First-principles data

Q: What does r2SCAN-D4/SMD//B3LYP-D4 give for the wet chemical oxidation of the Ga-As bond in GaAs (cluster model Ga(OH)2(H2O)-AsH2) by aqueous H2O2 (1 further explicit water, etchant at 1 mol/L, a second alternative to the lowest path found, multistep oxidation) (remark: this method missed its lab check; the metal has fewer neighbors than in many solids, so may react far more easily than its film; the metal may hold too few waters; ωB97M-V's barriers on metals are below measured ones)?
A: The Gibbs energy barrier at 25 °C (largest rise from the reactants or any minimum reached first) is 59.8 kJ/mol.